DFT results

We ran r2SCAN+rVV10 on the reaction Hf* + SiBr4(g) → [1 Si in Hf's place]* + HfBr4(g) at a top Hf atom (originally bonded to 6 O) on clean (-111)-oriented slab of monoclinic HfO2 (cell area 1.31 nm²) (remark: not checked against measurements) and found that its calculated reaction energy of the conversion reaction is 0.97 eV.